Simulation summary

Al4AsP3 (space group Pmn21); the study of doping limits (r2SCAN, against HSE06's band edges); p-type pinning energy relative to the VBM -0.37 eV; depth of the n-type pinning level below the bottom of the conduction band -0.48 eV; larger of the doping-limit offsets EC − E_lim(n) and E_lim(p) − EV -0.37 eV
NaMgAlP2 (space group P21/c); the study of doping limits (r2SCAN, against HSE06's band edges); p-type pinning energy relative to the VBM 0.64 eV; depth of the n-type pinning level below the bottom of the conduction band 0.39 eV; minimum of the electron and hole doping limits 0.39 eV
2H delafossite AuAlO2; the study of doping limits (r2SCAN, against HSE06's band edges); p-type pinning energy relative to the VBM -2.04 eV; depth of the n-type pinning level below the bottom of the conduction band 1.18 eV
Zn8Te2Se5S (space group P3m1); the study of doping limits (r2SCAN, against HSE06's band edges); p-type pinning energy relative to the VBM -1.07 eV; depth of the n-type pinning level below the bottom of the conduction band -0.07 eV
CaIn2O4 (space group P4122); the study of doping limits (r2SCAN, against HSE06's band edges); p-type pinning energy relative to the VBM 2.33 eV; depth of the n-type pinning level below the bottom of the conduction band -0.63 eV
Mg2TeO5 (space group Cmcm); the study of doping limits (r2SCAN, against HSE06's band edges); p-type pinning energy relative to the VBM 1.49 eV; depth of the n-type pinning level below the bottom of the conduction band 0.29 eV
Sr4GeP4 (space group P-43n); the study of doping limits (r2SCAN, against HSE06's band edges); p-type pinning energy relative to the VBM 0.04 eV; depth of the n-type pinning level below the bottom of the conduction band 0.07 eV
YCu3I6 (space group Pmn21); the study of doping limits (r2SCAN+rVV10, against HSE06's band edges); p-type pinning energy relative to the VBM 0.42 eV; depth of the n-type pinning level below the bottom of the conduction band 1.49 eV
Hg3In2As4Se12 (space group P-42c); the study of doping limits (r2SCAN+rVV10, against HSE06's band edges); p-type pinning energy relative to the VBM 0.74 eV
Y2ZnTe4 (space group Pnma); the study of doping limits (r2SCAN+rVV10, against HSE06's band edges); p-type pinning energy relative to the VBM 0.02 eV; depth of the n-type pinning level below the bottom of the conduction band 0.06 eV; minimum of the electron and hole doping limits 0.02 eV
Be4WN4 (space group R3m); the study of doping limits (r2SCAN, against HSE06's band edges); p-type pinning energy relative to the VBM -0.06 eV; depth of the n-type pinning level below the bottom of the conduction band 1.49 eV
MgCdPtO4 (space group Cc); the study of doping limits (r2SCAN, against HSE06's band edges); p-type pinning energy relative to the VBM 1.05 eV; depth of the n-type pinning level below the bottom of the conduction band 1.07 eV; minimum of the electron and hole doping limits 1.05 eV
NaSbS2 (space group R-3); the study of doping limits (r2SCAN, against HSE06's band edges); p-type pinning energy relative to the VBM 1.26 eV; depth of the n-type pinning level below the bottom of the conduction band 0.60 eV; minimum of the electron and hole doping limits 0.60 eV
Zn2SnSiAs4 (space group I-4); the study of doping limits (r2SCAN, against HSE06's band edges); p-type pinning energy relative to the VBM -0.21 eV; depth of the n-type pinning level below the bottom of the conduction band 0.19 eV
Bi2Ge2S5 (space group P-3m1); the study of doping limits (r2SCAN+rVV10, against HSE06's band edges); p-type pinning energy relative to the VBM 0.78 eV
Lu6PtI10 (space group P-1); the study of doping limits (r2SCAN+rVV10, against HSE06's band edges); p-type pinning energy relative to the VBM -0.40 eV
Hf2TeS3 (space group C2/m); the study of doping limits (r2SCAN+rVV10, against HSE06's band edges); p-type pinning energy relative to the VBM -0.60 eV; depth of the n-type pinning level below the bottom of the conduction band -0.78 eV
TlInP2 (space group I-42d); the study of doping limits (r2SCAN, against HSE06's band edges); p-type pinning energy relative to the VBM -0.10 eV; depth of the n-type pinning level below the bottom of the conduction band -1.20 eV
KCuO (space group I4/mmm); the study of doping limits (r2SCAN, against HSE06's band edges); p-type pinning energy relative to the VBM -0.62 eV; depth of the n-type pinning level below the bottom of the conduction band -0.09 eV
Al8P2S9 (space group C2); the study of doping limits (r2SCAN, against HSE06's band edges); p-type pinning energy relative to the VBM 0.99 eV; depth of the n-type pinning level below the bottom of the conduction band 0.37 eV
Ga2Se5 (space group C2); the study of doping limits (r2SCAN+rVV10, against HSE06's band edges); p-type pinning energy relative to the VBM 0.08 eV
anti-CdCl2-type Cs2O; the study of doping limits (r2SCAN+rVV10, against HSE06's band edges); p-type pinning energy relative to the VBM 0.26 eV; depth of the n-type pinning level below the bottom of the conduction band -0.82 eV
InGa2O4F (space group R-3m); the study of doping limits (r2SCAN+rVV10, against HSE06's band edges); p-type pinning energy relative to the VBM 2.11 eV; depth of the n-type pinning level below the bottom of the conduction band -1.44 eV
Si3O6S (space group P21); the study of doping limits (r2SCAN, against HSE06's band edges); p-type pinning energy relative to the VBM -0.73 eV; depth of the n-type pinning level below the bottom of the conduction band 0.47 eV